{"formula": "coincidence interface of Pnma NiSi(010) with Ta-terminated WC-type TaN(0001)", "case": "matched at 5:19 surface cells, rotated by 7.4°, TaN strained by 3.5% and -3%", "xc": "PBEsol", "remark": "not checked against measurements; an idealized interface; the partner is strained, as a thick film wouldn't be; a lower structure may exist", "work of cleaving inside the NiSi, leaving its interfacial layer attached [J/m2]": 3.36}